Calculated properties

According to PBE, Hf on nitride planes Al·Al·Al·Ga·Al·Al·Ga·Al·Al·Ga·Al·Al on GaN at −1% strain, In in channel plane 2 (remark: planes in order from the GaN) has a sheet carrier density n_s of 19.9 10¹²/cm², a mean barrier height ⟨Φ_B⟩ of 1.29 eV, a min. buckling of a nitride atomic layer of 0.59 Å, a depth of the two-dimensional electron system (2DES) of 3.79 Å and a sub-band splitting of 0.918 eV.
According to PBE, NbN on nitride planes Al·Al·Al·Al·Ga·Al·Ga·Al·Ga·Al on GaN at −2.4% strain, In in channel plane 2 (remark: planes in order from the GaN) has a sheet carrier density n_s of 11.9 10¹²/cm², a mean barrier height ⟨Φ_B⟩ of 1.54 eV, a min. buckling of a nitride atomic layer of 0.61 Å, a depth of the two-dimensional electron system (2DES) of 3.84 Å and a sub-band splitting of 1.03 eV.